{"formula": "Ba2Cu2Ga", "sg": "Immm, #71", "xc": "r2SCAN", "ρλ figure of merit along the worst transport axis [×10⁻¹⁶ Ω m²]": 24.0}
{"formula": "Sc3FeIn3Ge2", "sg": "P-62m", "xc": "r2SCAN", "ρλ figure of merit along the worst transport axis [×10⁻¹⁶ Ω m²]": 45.1}
{"formula": "LaPdCu4", "sg": "P-6m2, #187", "xc": "r2SCAN", "ρλ figure of merit along the worst transport axis [×10⁻¹⁶ Ω m²]": 20.6}
{"formula": "Ca3Ga3Si2", "sg": "Cmcm, #63", "xc": "r2SCAN", "ρλ figure of merit along the worst transport axis [×10⁻¹⁶ Ω m²]": 74.6}
{"formula": "Zr2B3", "sg": "Cmcm, #63", "xc": "r2SCAN", "ρλ figure of merit along the worst transport axis [×10⁻¹⁶ Ω m²]": 23.9}
{"formula": "LaSc3Ga4", "sg": "Pmma", "xc": "r2SCAN", "ρλ figure of merit along the worst transport axis [×10⁻¹⁶ Ω m²]": 26.0}
{"formula": "Ba3RhCu", "sg": "P21/m, #11", "xc": "r2SCAN", "ρλ figure of merit along the worst transport axis [×10⁻¹⁶ Ω m²]": 92.8}
{"formula": "Sr2Ir4GaSn3", "sg": "P-4m2", "xc": "r2SCAN", "ρλ figure of merit along the worst transport axis [×10⁻¹⁶ Ω m²]": 35.9}
{"formula": "Zn2InGa6", "sg": "P4/mmm, #123", "xc": "r2SCAN", "ρλ figure of merit along the worst transport axis [×10⁻¹⁶ Ω m²]": 9.29}
{"formula": "Ba2Pd6ZnIn", "sg": "R-3", "xc": "r2SCAN", "ρλ figure of merit along the worst transport axis [×10⁻¹⁶ Ω m²]": 42.1}
{"formula": "HfV2H4", "sg": "I41/a, #88", "xc": "r2SCAN", "ρλ figure of merit along the worst transport axis [×10⁻¹⁶ Ω m²]": 17.9}
{"formula": "Ba4PdIn", "sg": "C2/c", "xc": "r2SCAN", "ρλ figure of merit along the worst transport axis [×10⁻¹⁶ Ω m²]": 84.3, "transport spin polarization [%]": 4}